r²SCAN predicts that tetragonal Al4 Pt1 Sc5 (P4/mmm) has an average net Bader charge per Sc atom of 1.37 e, an average net Bader charge per Pt atom of -2.05 e and an average net Bader charge per Al atom of -1.20 e.
r²SCAN predicts that rhombohedral Rh3 Se8 (R-3) has an average interband ε₂ between 800 and 2500 nm of 6.3.
r²SCAN gives Ti2NbMo (F-43m) a minimum Ti–Mo interatomic distance of 2.80 angstrom, a minimum Ti–Nb interatomic distance of 2.80 angstrom and a distance between nearest titanium atoms of 2.80 angstrom.
r²SCAN predicts that triclinic Cl1 F3 Rb1 Sb1 (P-1) has an occupation n_3p per Cl atom of 5.6, a Cl 3p-band center vs. VBM (occupied states) of -1.12 eV, an occupation n_2p per F atom of 5.6 and a F 2p-band center vs. VBM (occupied states) of -3.72 eV.
r²SCAN gives hexagonal In3 La1 Sc5 (P-62m) a ⟨V_Bader⟩(La) of 26.2 Å^3, a ⟨V_Bader⟩(Sc) of 14.9 Å^3 and a ⟨V_Bader⟩(In) of 40.0 Å^3.
r²SCAN+rVV10 shifted to the HSE06 gap predicts that monoclinic C15H18O3 (C2) has a refractive index n along [010] at λ = 589 nm of 1.60, a n (λ = 589 nm, E at 32° to c) of 1.70 and a refractive index at 589 nm for light polarized at 19° to a of 1.98.
r²SCAN gives BaAc2NpN5 (Immm) a c-axis hole effective mass of 0.38 m₀, a b-axis hole effective mass of 1.1 m₀ and a mh* (∥ a) of 1.8 m₀.
r²SCAN+rVV10 gives orthorhombic Ge1 Pd1 Te4 (Cmc21) an intraband plasma frequency of 1.51 eV, a root-mean-square Fermi velocity of 2.68 ×10⁵ m/s, a ρ0λ product of 67.6 ×10⁻¹⁶ Ω m², a minimum plasma energy ħω_p of 1.33 eV, a largest principal plasma frequency of 1.78 eV and a ρ × λ (best axis) of 55.8 ×10⁻¹⁶ Ω m².